First-principles data

With HSE06, we obtain for Ga2TeSe2 (space group Cc) a computed least direct gap of 2.07 eV.
Calculations on trigonal magnesium gallium aluminum nitride (Mg2Ga3AlN4) (space group No. 156) with HSE06 yield a computed least direct gap of 3.15 eV, a density of 4.93 g/cm³ and an energy above competing phases of 71 meV/atom.
Calculations on triclinic NaTlB2S6 (space group No. 1) with r²SCAN+rVV10 yield a computed least direct gap of 2.45 eV.
Calculations on monoclinic K3Nb2AsSe11 (space group No. 9) with r²SCAN+rVV10 yield a computed least direct gap of 1.49 eV.